Formula  Space group  System  Theory  Remark  Surface energy [J/m²]
V2Pd3  Cmcm  (001) surface, 6.5 Å film  MEAM (force field)  -  2.0
AlCaMgPt₂(100)  #119  8.2 Å thick film  DFT (r2SCAN)  -  1.1
B₂CoMo₂(100)  #71  6.3 Å thick film  r²SCAN+rVV10  -  4.4
Au₄Ca₅Ge(110)  #123  7.5 Å thick film  hybrid DFT (HSE06)  doubtful: it includes the strain energy of another functional's geometry  0.6
InRu₄Sc₅(101)  #123  6.3 Å thick film  vdW-DF2  doubtful: it includes the strain energy of another functional's geometry  1.7
Pt6Cu5As  Immm  (001) surface, 17.6 Å film  BEEF-vdW  doubtful: it includes the strain energy of another functional's geometry  1.7
Ag8In3  C2/m  (100) surface, 9.0 Å film  DFT (LDA)  doubtful: it includes the strain energy of another functional's geometry  1.4
GeNbTi(101̄0)  #189  5.9 Å thick film  WC  doubtful: it includes the strain energy of another functional's geometry  2.5
P₂W(010)  #12  4.7 Å thick film  optB88-vdW  doubtful: it includes the strain energy of another functional's geometry  2.0
N₄YZr₄(001)  #87  9.1 Å thick film  r²SCAN+D3(BJ)-ATM  -  1.8
BiGaO₃(001)  #54  19.8 Å thick film  r²SCAN+SOC  doubtful: it includes the strain energy of another functional's geometry  1.4
P₂Ru₃Ti(010)  #26  13.6 Å thick film  r²SCAN+D3(BJ)  doubtful: it includes the strain energy of another functional's geometry  2.8